Computed values

rucklidgeite (PbBi2Te4) in R-3m by optB86b-vdW → electron effective mass 0.12 m_e
tetragonal LiAlO2 (lithium aluminum oxide) in P4_12_12, #92 by GGA-PBE → electron effective mass 0.48 m_e
Hf3Si3N8 in Imm2 by LDA → electron effective mass 0.73 m_e
HfZrSiGeO8 in P2 by GGA-PBE → electron effective mass 0.68 m_e
triclinic YScGeSiO7 in P1, #1 by GGA-PBE → electron effective mass 0.54 m_e
monoclinic BaSrTe2O6 in Pm, #6 by GGA-PBEsol → electron effective mass 1.64 m_e
orthorhombic ZrSnS4 (zirconium tin sulfide) in Imma, #74 by TPSS → electron effective mass 0.48 m_e
Sc2AlGaO6 in R3 by GGA-PBE → electron effective mass 2.62 m_e